{"compound": "SbTeSe", "space_group": "C2/m, No. 12", "method": "r²SCAN+rVV10", "theoretical density [g cm⁻³]": 5.96, "decomposition energy (negative if stable) [meV per atom]": 48, "atomisation energy per atom [eV/atom]": 2.82, "DOS(EF) [per eV per atom]": 0.019}
{"compound": "AlLiGeTe4", "space_group": "I-4, No. 82", "method": "r²SCAN", "shear modulus [GPa]": 11, "elastic modulus [GPa]": 28}
{"compound": "C1b PtMnSb(100) surface", "method": "r²SCAN", "specific surface energy [J/m2]": 1.24}
{"compound": "palmierite-type barium orthovanadate", "method": "r²SCAN", "remark": "without LO-TO splitting", "maximum zone-center phonon frequency (no LO-TO splitting) [cm-1]": 871}
{"compound": "AgZnInTe3", "space_group": "Cc", "system": "(101) surface", "method": "r²SCAN+rVV10", "specific surface energy [J/m2]": 0.41}
{"compound": "Nb5Ir", "space_group": "Cmmm", "method": "GGA-PBEsol", "electrical resistivity of a square nanowire 8 nm wide at room temperature (with SOC) [μΩ-cm]": 15.9}
{"compound": "AlRh3Zr3", "space_group": "Cmcm, No. 63", "method": "r²SCAN with the coupling to phonons", "electronic specific heat coefficient γ calculated with r2SCAN [mJ/(mol K²)]": 18.04}
{"compound": "NbTa4C4", "space_group": "I4/m, No. 87", "method": "r²SCAN", "cell volume per atom [Å3/atom]": 12.2}